Computed values

Compound & Symmetry & Case & Theory & Remark & Result \\
\hline
Ag2CoSb8 & P-1, no. 2 & with the lattice vectors of CoNi2Sb8 & hybrid DFT (HSE06) & - & density of states within about 0.4 eV of the Fermi level 0.352 states/eV per atom \\
PbSnMo6 & Pm-3, no. 200 & biaxially strained by -1.5% in the (001) plane & DFT (PBEsol) & - & volume 16.2 Å³ per atom \\
SnNiAg2 & P4/nmm, no. 129 & - & hybrid DFT (HSE06) & doubtful: it relaxed to a cell whose proportions differ from the given one's by over 8% & formation energy -0.05 eV per atom \\
ZrTeSe & P1, no. 1 & P1 chemical order, 67% hetero-pairs & BLYP & doubtful: it includes the strain energy of another functional's geometry & formation energy -0.86 eV per atom \\
xenon difluoride & I4/mmm, no. 139 & -1.5% [001] uniaxial strain & HSE06+D3 & - & volume 22.8 Å³ per atom \\
NaScTe2 & R-3m & - & DFT (r2SCAN) & - & theoretical smallest direct gap 1.549 eV \\
Ca2CoNi3 & C2/m & - & PET-OMat-S (machine-learned potential) & - & formation energy -0.09 eV per atom \\
ordered Sn0.125Si0.875 & I-42m, no. 121 & with the lattice vectors of GeSi7 & GLLB-SC & - & theoretical smallest direct gap 0.835 eV \\
NiPt2Ta & I4/mmm, no. 139 & - & hybrid DFT (HSE06) & - & lowest optical phonon at the zone centre (negative if imaginary) 119.4 cm⁻¹ \\
Zn12Cr & Im-3, no. 204 & - & PBEsol+DMFT & not the ground state & largest lasting moment of a d shell in the paramagnet 2.114 μB; largest instantaneous moment of a d shell 2.778 μB \\
RuTl4O4 & C2/m, no. 12 & - & DFT (r2SCAN) & - & volume 20.9 Å³ per atom \\
D022 niobium trialuminide & I4/mmm, no. 139 & biaxially strained by -1% in the (110) plane & DFT (PBEsol) & - & density of states within about 0.2 eV of the Fermi level 0.160 states/eV per atom; mean Fermi velocity 2.918 10⁵ m/s; energy relative to the unstrained cell 3.431 meV/atom; mean in-plane stress, positive in tension -3.589 GPa \\
TaNi & Pm-3m & - & EAM (force field) & doubtful: the cell is unstable against strain in DFT & bulk modulus 157 GPa \\
Rh8Fe2ZrHfMg4 & I4/mmm, no. 139 & - & DFT (PBEsol) & - & formation energy -0.53 eV per atom \\
MgSrO4 & C2, no. 5 & biaxially strained by +0.5% in the (100) plane & hybrid DFT (HSE06) & - & lattice constant a 6.473 Å; lattice constant b 3.837 Å; lattice constant c 6.678 Å; density 3.940 g/cm³; mean distance to the nearest neighbour 1.749 Å; shortest distance from O to its first shell of neighbours 1.476 Å \\
Ga3ZnPt4Y2 & P-4m2, no. 115 & -1.2% [110] uniaxial strain & DFT (r2SCAN) & - & lattice constant a 4.049 Å; lattice constant c 11.06 Å; density 11.29 g/cm³; mean distance to the nearest neighbour 2.611 Å; shortest distance from Y to its first shell of neighbours 3.057 Å; longest distance from Y to its first shell of neighbours 3.462 Å \\
ZnAu5Ag4 & P2/m, no. 10 & -0.5% [100] uniaxial strain & HSE03+SOC & - & density of states within about 0.2 eV of the Fermi level 0.259 states/eV per atom \\
Ti3CoPt2Si3 & P3m1 & - & revTPSS & - & theoretical band gap 0.00 eV \\
Sn4Mn4YLa2 & Immm, no. 71 & at 6 GPa & DFT (r2SCAN) & not the ground state & lattice constant a 4.604 Å; lattice constant b 7.093 Å; lattice constant c 15.02 Å; density 7.188 g/cm³; mean distance to the nearest neighbour 2.834 Å; shortest distance from Y to its first shell of neighbours 3.107 Å \\
WCr3B4 & Pc, no. 7 & biaxially strained by -1.2% in the (001) plane & PET-OMAD-S (machine-learned potential) & - & volume 8.6 Å³ per atom \\
AlAgMgSe3 & Cc, no. 9 & - & hybrid DFT (HSE06) & - & volume 25.3 Å³ per atom \\
TlRh7 & Fm-3m, no. 225 & - & DFT-LDA & - & density of states within about 0.2 eV of the Fermi level 1.146 states/eV per atom \\
Ga4PAsSb2 & Cm, no. 8 & [001]–[010] shear strain: +4.5% & DFT (r2SCAN) & - & energy relative to the unstrained cell 6.691 meV/atom; shear stress 1.907 GPa \\
LiKSeO4 & I-4m2, no. 119 & - & DFT (PBEsol) & doubtful: a missing or small moment may come from starting with too little spin, or none & formation energy -0.77 eV per atom \\